ordered GeSe0.75S0.25 [P-1, no. 2], substitutional iodine on the sulfur site (IS), ordered alloy, chemical potentials referenced to the elemental phases | r2SCAN+rVV10 with HSE06 band edges (remark: not converged with the cell's size; not checked against measurements) | formation energy ΔEf with the Fermi level at the center of the bandgap: 1.09 eV | thermodynamically stable charge state at EF = E_VBM + Eg/2: 1 e
α-aluminium oxide, substitutional platinum on the aluminum site (PtAl), net spin moment: 1 μB for charge -4, 0 μB for charge -5 | DD-r2SCAN (remark: it has rearranged away from the named sites; one charge is never the lowest (negative U); the same atoms are lower as another defect; an unsure charge correction) | (5−/4−) CTL above the VBM: 7.79 eV | (5−/4−) CTL below the CBM: 2.36 eV